Computed values

HfTiN (Cmmm), neutral Ti on the Hf site (TiHf), 24-site supercell by optB88-vdW -> density of states within about 0.4 eV of the Fermi level 0.516 states/eV per atom